Calculated properties

At the r²SCAN level, MgCsH₃ (Pnma, No. 62) shows a magnetic moment of 0.00 μB per atom.